Calculated properties

thermal ALD of CuAl on Al/Cu-terminated η2-CuAl(001) (axes b < c < a) from [CuI]3, then Al(CH3CH(CH2)CH3)3, doses: 10 Pa for 2 s then 100 Pa for 10 s, with 5 s purges / a mean-field microkinetic model on RPBE//rev-vdW-DF2 (worse than guessing on published processes) (remark: this model missed its lab check; growth may be false or begin too cold, as the functionals may put it too far downhill; growth from the precursor alone may be false; unlimited, CVD-like growth from an endless supply of gas, off the film's composition) / net growth per cycle (GPC) of Al at 300 °C 0.00 atoms/nm² / net growth per cycle (GPC) of Cu at 300 °C 1.7 atoms/nm² / net growth per cycle (GPC) of Al at 400 °C 0.00 atoms/nm² / net growth per cycle (GPC) of Cu at 400 °C 17 atoms/nm²
thermal ALD of NiAl on Al-terminated NiAl(100) from Ni(Me-amd)2, then Al(N(CH3)2)3, then H2, doses: 10 Pa for 2 s then 100 Pa for 10 s then 100 Pa for 10 s, with 5 s purges, Me-amd: N,N'-dimethylacetamidinate / a mean-field microkinetic model on r2SCAN+rVV10//rev-vdW-DF2 (worse than guessing on published processes) (remark: this model missed its lab check; growth from the precursor alone may be false; the precursor already loosens a ligand as it lands; the model has no sink for the precursor's carbon, so any that stays limits growth; saturation is unsure, as dense layers rebuild the surface; self-limited growth, off the film's composition, with solid C favoured; not yet steady; growth that counts as self-limited may still rise with the dose) / net growth per cycle (GPC) of Al at 300 °C 0.00 atoms/nm² / net growth per cycle (GPC) of Ni at 300 °C 5.0 atoms/nm²
thermal ALD of ZrAl3 on Al-terminated D023-ZrAl3(110) from Zr(N(CH3)2)3Cp, then Al(N(CH3)2)3, then H2, doses: 10 Pa for 2 s then 100 Pa for 10 s then 100 Pa for 10 s, with 5 s purges / a mean-field microkinetic model on RPBE//rev-vdW-DF2 (worse than guessing on published processes) (remark: this model missed its lab check; the model has no sink for the precursor's carbon, so any that stays limits growth; saturation is unsure, as dense layers rebuild the surface; no growth of ZrAl3; that may be false, as this functional puts deposition too far uphill) / net growth per cycle (GPC) of Al at 200 °C 0.78 atoms/nm² / net growth per cycle (GPC) of Zr at 200 °C 0.00 atoms/nm²